Q: What does WC give for CoSi2 [P4/mmm]?
A: The magnetization M is 0.1 μ_B/atom.